Calculated properties

orthorhombic Mg3In2Ga (010) (space group Cmmm), slab thickness = 13.6 Å
functional: DFT (r2SCAN)
remark: doubtful
density of states within about 0.2 eV of the Fermi energy: 0.358 states/eV per atom

YSi2, (10-11)-oriented slab, approximately 8 Å thick, with Ga on the outermost Si sites
functional: HISS
density of states within about 0.2 eV of the Fermi energy: 0.330 states/eV per atom

tetragonal Sc5NiAg4 (110) (space group P4/mmm), slab thickness = 9.3 Å
functional: SOGGA
density of states within about 0.2 eV of the Fermi energy: 0.994 states/eV per atom

TaPt2, (001)-oriented slab, ~8 Å thick ({11-20} of the parent hexagonal lattice), outermost Ta replaced by Al
functional: optB88-vdW
density of states within about 0.2 eV of the Fermi energy: 0.594 states/eV per atom

tetragonal MnAu3 (100) (space group I4/mmm), slab thickness = 8.0 Å
functional: hybrid DFT (HSE06)
remark: doubtful
density of states within about 0.2 eV of the Fermi energy: 0.348 states/eV per atom

CaPt2AlGe (space group P4/nmm), (100) surface, 6.1 Å film
functional: DFT (r2SCAN)
remark: doubtful
density of states within about 0.2 eV of the Fermi energy: 0.398 states/eV per atom

orthorhombic La5RuSn2 (010) (space group Pbam), slab thickness = 18.7 Å
functional: vdW-DF3-opt2
density of states within about 0.2 eV of the Fermi energy: 0.992 states/eV per atom

tetragonal Fe4Pt5Ni4 (101) (space group I4/m), slab thickness = 10.3 Å
functional: DFT-PBEsol
density of states within about 0.2 eV of the Fermi energy: 1.047 states/eV per atom
spin polarization near the Fermi level: -60.48 %
maximum local spin moment: 3.106 μ_B

hexagonal CaPtP (11-20) (space group P-6m2), slab thickness = 22.1 Å
functional: HISS
density of states within about 0.2 eV of the Fermi energy: 0.351 states/eV per atom

tetragonal Pt5Cu4 (space group I4/mmm)
functional: r²SCAN+SOC
density of states within about 0.2 eV of the Fermi energy: 0.858 states/eV per atom

tetragonal V5W4Cr (110) (space group P4/mmm), slab thickness = 6.4 Å
functional: DFT (r2SCAN)
density of states within about 0.2 eV of the Fermi energy: 1.073 states/eV per atom

tetragonal Ti3Ru (space group P4/mmm)
functional: rVV10
density of states within about 0.2 eV of the Fermi energy: 1.285 states/eV per atom
mean Fermi speed: 2.752 10⁵ m/s